α-NaFeO2-type KBiS2(11-20) with a cubic CaO(100) overlayer / r²SCAN+rVV10 with HSE06 band edges (remark: this method missed its lab check) / conduction offset (film less substrate): 3.53 eV
Hg5SeS4 (space group P3m1), holes / r²SCAN with spin–orbit coupling (remark: The undoped crystal's own electrons and holes change the coefficient by 10 μV/K or more up to 10¹⁹ per cm³ at 300 K, up to 10²⁰ at 600 K and up to 10²⁰ at 900 K, and the second set's often at heavier doping and lower temperature too. Those values, of which some even have their sign reversed, hang on the gap, and on giving electrons and holes the same relaxation time. r2SCAN can close a real gap) / highest power factor over relaxation time (300 K): 2.8 ×10¹⁰ W/(m K² s) / highest power factor over relaxation time (600 K): 10 ×10¹⁰ W/(m K² s) / highest power factor over relaxation time (900 K): 21 ×10¹⁰ W/(m K² s)